Calculated properties

(010)-oriented monoclinic Y<sub>3</sub>FeAg surface [P2<sub>1</sub>/m], 3.8 Å film
functional: r2SCAN meta-GGA
electronic density of states near the Fermi level (within about 0.2 eV): 0.813 states/eV per atom

orthorhombic Ag<sub>2</sub>GeTe<sub>3</sub> [Imm2]
functional: DFT-LDA
electronic density of states near the Fermi level (within about 0.2 eV): 0.213 states/eV per atom

Sc3Te4 [C2/m]
functional: DFT-LDA
electronic density of states near the Fermi level (within about 0.2 eV): 0.529 states/eV per atom

ZrRhCuSi2 [I-4m2], (100) surface, 3.7 Å film
functional: HISS
electronic density of states near the Fermi level (within about 0.2 eV): 0.410 states/eV per atom

monoclinic Cs<sub>2</sub>NbBr<sub>2</sub>I<sub>4</sub> [C2/m]
functional: TASK
electronic density of states near the Fermi level (within about 0.2 eV): 0.702 states/eV per atom

tetragonal CoPt<sub>2</sub>Ni [P4/mmm]
functional: MVS
electronic density of states near the Fermi level (within about 0.2 eV): 1.012 states/eV per atom
average v<sub>F</sub>: 3.708 10⁵ m/s
spin polarization P close to the Fermi level: -70.29 %
maximum site-projected spin moment: 2.203 Bohr magnetons

(110)-oriented cubic MgIrRhAl surface [F-43m], 8.5 Å film
functional: HSE06 hybrid DFT
remark: doubtful
electronic density of states near the Fermi level (within about 0.2 eV): 0.393 states/eV per atom

rutile VO2 [P42/mnm]
functional: DFT-LDA
electronic density of states near the Fermi level (within about 0.2 eV): 0.641 states/eV per atom
spin polarization P close to the Fermi level: 56.42 %
maximum site-projected spin moment: 0.928 Bohr magnetons

(110)-oriented monoclinic Ti<sub>6</sub>C<sub>3</sub>N<sub>2</sub> surface [C2/m], 13.0 Å film
functional: SG4
electronic density of states near the Fermi level (within about 0.2 eV): 0.465 states/eV per atom

(11-20)-oriented rhombohedral Co<sub>5</sub>NiCu surface [R3m], 4.9 Å film
functional: DFT (PBEsol)
electronic density of states near the Fermi level (within about 0.2 eV): 1.102 states/eV per atom
spin polarization P close to the Fermi level: -68.88 %
maximum site-projected spin moment: 1.897 Bohr magnetons

(010)-oriented monoclinic VHf<sub>2</sub>NbC<sub>4</sub> surface [C2/m], 6.3 Å film
functional: DFT (PBEsol)
electronic density of states near the Fermi level (within about 0.2 eV): 0.358 states/eV per atom

tetragonal TiRu<sub>2</sub>Pt<sub>2</sub>Al<sub>3</sub> [P4mm]
functional: DFT (PBEsol)
electronic density of states near the Fermi level (within about 0.2 eV): 0.323 states/eV per atom
arithmetic mean of the Voigt and Reuss shear moduli: 96.25 GPa
E<sub>VRH</sub>: 251.3 GPa
elastic constant C<sub>11</sub>: 310.4 GPa
elastic constant C<sub>12</sub>: 191.8 GPa
elastic constant C<sub>13</sub>: 135.2 GPa

(110)-oriented cubic CoCuAl<sub>2</sub> surface [Fm-3m], 10.2 Å film
functional: r²SCAN+rVV10
electronic density of states near the Fermi level (within about 0.2 eV): 0.573 states/eV per atom

Y2RhSi2 [C2/m]
functional: DFT (PBEsol)
electronic density of states near the Fermi level (within about 0.2 eV): 0.681 states/eV per atom

(110)-oriented tetragonal HfTi<sub>4</sub>C<sub>2</sub>N<sub>3</sub> surface [I4mm], 8.6 Å film
functional: HISS
electronic density of states near the Fermi level (within about 0.2 eV): 0.231 states/eV per atom

(110)-oriented tetragonal V<sub>3</sub>Rh<sub>2</sub> surface [I4/mmm], 8.3 Å film
functional: HISS
electronic density of states near the Fermi level (within about 0.2 eV): 0.774 states/eV per atom

(110)-oriented tetragonal V<sub>3</sub>Cr<sub>2</sub>Ru surface [P4/mmm], 8.2 Å film
functional: HSE06 hybrid DFT
electronic density of states near the Fermi level (within about 0.2 eV): 0.612 states/eV per atom

Ti2Ga3 [P4/m], (110) surface, 13.2 Å film
functional: HSE06 hybrid DFT
electronic density of states near the Fermi level (within about 0.2 eV): 0.481 states/eV per atom

Ti<sub>2</sub>VMo<sub>2</sub>, (0001) surface slab, about 14 Å thick (on the ordered crystal's own axes), with Nb for the outermost Ti
functional: DFT (PBEsol)
electronic density of states near the Fermi level (within about 0.2 eV): 1.195 states/eV per atom

Sc3Rh2PdGa3 [P-62m], (10-10) surface, 18.6 Å film
functional: r²SCAN+SOC
remark: doubtful
electronic density of states near the Fermi level (within about 0.2 eV): 0.657 states/eV per atom

(11-20)-oriented NiAs-type TiSe surface, 6.7 Å film
functional: WC
electronic density of states near the Fermi level (within about 0.2 eV): 0.752 states/eV per atom

(100)-oriented tetragonal SrCa<sub>2</sub>Ga<sub>2</sub> surface [I4/mmm], 9.7 Å film
functional: DFT (PBEsol)
electronic density of states near the Fermi level (within about 0.2 eV): 0.896 states/eV per atom

Ir8In [I4/mmm]
functional: TASK
electronic density of states near the Fermi level (within about 0.2 eV): 1.079 states/eV per atom

(100)-oriented orthorhombic TaRh surface [Pmma], 20.4 Å film
functional: r2SCAN meta-GGA
electronic density of states near the Fermi level (within about 0.2 eV): 0.691 states/eV per atom

1T-Ta<sub>2</sub>CS<sub>2</sub>
functional: HSE06+D3(BJ)
electronic density of states near the Fermi level (within about 0.2 eV): 0.227 states/eV per atom

tetragonal TaAu<sub>2</sub>Cu [P4mm]
functional: r2SCAN meta-GGA
electronic density of states near the Fermi level (within about 0.2 eV): 0.590 states/eV per atom
average v<sub>F</sub>: 4.882 10⁵ m/s

ZrTaSi, (001) surface slab, about 7 Å thick (on the ordered crystal's own axes), with Hf for the outermost Zr
functional: r2SCAN meta-GGA
electronic density of states near the Fermi level (within about 0.2 eV): 0.550 states/eV per atom

(100)-oriented tetragonal SrRu<sub>2</sub>SiP surface [I4mm], 6.2 Å film
functional: BEEF-vdW
electronic density of states near the Fermi level (within about 0.2 eV): 0.740 states/eV per atom

orthorhombic BaAuSn [Imm2]
functional: r²SCAN+SOC
electronic density of states near the Fermi level (within about 0.2 eV): 0.317 states/eV per atom

CoV, (110) surface slab, about 10 Å thick, with Fe for the outermost Co
functional: DFT (PBEsol)
remark: doubtful
electronic density of states near the Fermi level (within about 0.2 eV): 1.144 states/eV per atom
spin polarization P close to the Fermi level: 51.01 %
maximum site-projected spin moment: 1.156 Bohr magnetons

(100)-oriented monoclinic RhAu<sub>3</sub>Cu<sub>4</sub> surface [C2/m], 8.0 Å film
functional: r2SCAN meta-GGA
remark: doubtful
electronic density of states near the Fermi level (within about 0.2 eV): 0.437 states/eV per atom

(100)-oriented orthorhombic TaNbW<sub>6</sub> surface [Imm2], 7.9 Å film
functional: BEEF-vdW
electronic density of states near the Fermi level (within about 0.2 eV): 0.948 states/eV per atom